| crystal | space group | theory | result |
|---|---|---|---|
| Fe₃Ru intermetallic | Pmmn | DFT (r2SCAN) | DOS at the Fermi level 0.96 per eV per atom |
| Sr₃CaMn₃TiO₁₂ | Pma2 | r2SCAN+U | density ρ 5.31 g cm⁻³ |
| ZrIrSi | P-62m | DFT (r2SCAN) | absorption cross section per particle volume (C_abs/V) for a small sphere immersed in water, 400 to 700 nm 10 μm²/μm³; absorption cross section per particle volume (C_abs/V) for a small sphere immersed in water, 700 to 1350 nm 4.1 μm²/μm³ |
| Sc4Rh3Al | P4/mmm | DFT (r2SCAN) | Bader volume averaged over Sc sites 10.6 Å³; Bader volume averaged over Rh sites 24.9 Å³; Bader volume averaged over Al sites 21.0 Å³ |
| PrPdPb intermetallic | P6̄2m | DFT (r2SCAN) | cell volume per atom 24.4 A^3/atom |
| BaCo₂(PO₄)₂·H₂O | C2 | r2SCAN+U | mean net atomic charge of Ba from Bader analysis 1.71 e; mean net atomic charge of Co from Bader analysis 1.45 e; mean net atomic charge of H from Bader analysis 0.63 e; mean net atomic charge of P from Bader analysis 3.86 e; mean net atomic charge of O from Bader analysis -1.51 e |
| SrCoIn₄ intermetallic | Cmcm | DFT (r2SCAN) | magnetic moment per atom 0.00 Bohr magnetons per atom |
| ScCoSi₂ (scandium cobalt silicide) | Pnma | DFT (r2SCAN) | real part ε1 of the complex permittivity for 633 nm light 13; imaginary permittivity ε″ at 633 nm 28 |
| HfPdCu₂ intermetallic | Pmmn | DFT (r2SCAN) | Hf 5d projected DOS at the Fermi level (states/eV per Hf atom) 0.73; Pd 4d projected DOS at the Fermi level (states/eV per Pd atom) 0.15; Cu 3d projected DOS at the Fermi level (states/eV per Cu atom) 0.099 |
| X1-La₂SiO₅ | - | DFT (r2SCAN) | bulk modulus B 101 GPa |
| TiTaMo₄ intermetallic | Cmmm | DFT (r2SCAN) | Bader volume averaged over Ti sites 10.1 Å³; Bader volume averaged over Ta sites 16.4 Å³; Bader volume averaged over Mo sites 17.4 Å³ |
| Cs₂UCl₅F | Cm | r2SCAN+U shifted to the HSE06 gap | threshold energy for direct absorption of 1 per micrometer 5.31 eV; calculated onset energy in excess of the band gap Eg 1.90 eV; threshold energy for direct absorption of 10 per micrometer 5.43 eV; α_direct at λ = 589 nm 0.00 per μm; ideal solar conversion efficiency of a 0.5 micron thick PV cell without phonon-assisted absorption 0.3 % |
| C₆H₄Ag₂N₈ | Pna2₁ | r2SCAN+rVV10 | VB1–VB2 splitting 0.00 eV |
| Ba₈AsP₃Cl₄ | R3̄m | r2SCAN+rVV10 | electron DOS effective mass 1.1 m_0; effective density of states for electrons at T = 300 K 3e+19 per cm³; ΔE to next CB 0.00 eV; hole eff. mass 4.1 m_0; hole density-of-states effective mass 8.0 m_0; 300 K effective density of valence-band states NV 5.7e+20 per cm³ |
| V4Fe5Zn | P4/mmm | DFT (r2SCAN) | product of resistivity and electron mean free path along the least favourable axis 69.8 ×10⁻¹⁶ Ω m² |
| Li₈CuN₃ (lithium copper nitride) | C2/m | DFT (r2SCAN) | principal component of the electric field gradient at the copper site -12.5 ×10²¹ V/m²; ηQ(Cu) 0.01; magnitude of CQ(Cu) 66.4 MHz; highest ν_NQR(Cu) 33.2 MHz |
| Ni₂NbBO₆ | Pnma | r2SCAN+U | magnetic moment per atom 0.00 Bohr magnetons per atom |
| Rb3CePu2O9 | Cm | DFT (r2SCAN) | electron effective mass 15.00 m_0 |
| alpha-MnMoO4-type CrVO₄ | C2/m | r2SCAN+U | me* (12° from [101̄]) 5.4 m_0; me* (9° from [101]) 11 m_0; electron effective mass along [010] 13 m_0 |
| KHg2O2I | P6222 | r2SCAN+rVV10 | electron effective mass in the ab plane 0.44 m_0; electron effective mass along the c axis 0.96 m_0 |
| Hf6RuAl2 | P-62m | DFT (r2SCAN) | product of resistivity and electron mean free path along the least favourable axis 25.5 ×10⁻¹⁶ Ω m² |
| ordered Ta₀.₈Nb₀.₂Ir | P4/mmm | DFT (r2SCAN) | real part ε1 of the complex permittivity for 633 nm light 14; imaginary permittivity ε″ at 633 nm 15 |
| Al2IrO6 | P42/mnm | DFT (r2SCAN) | Al 3p electron count per atom (filled states) 0.6; centroid of the occupied Al 3p PDOS (EF = 0) -4.98 eV; Ir 5d electron count per atom (filled states) 6.2; centroid of the occupied Ir 5d PDOS (EF = 0) -4.56 eV; O 2p electron count per atom (filled states) 5.0; centroid of the occupied O 2p PDOS (EF = 0) -3.76 eV |
| Y3Mg4Pd4 | Immm | DFT (r2SCAN) | Y 4d projected DOS at the Fermi level (states/eV per Y atom) 0.95; Pd 4d projected DOS at the Fermi level (states/eV per Pd atom) 0.11 |